First-principles data

Formula	System	Functional	Shortest edge of the pseudocubic cell [Å]	Middle edge of the pseudocubic cell [Å]	Longest edge of the pseudocubic cell [Å]
monoclinic (P21/c) ZrO2 with Y on 12.5% of the cation sites and compensating vacancies on 3.12% of the O sites	stress-free, one quasi-random Zr28Y4O62 cell	PBEsol	5.175	5.222	5.324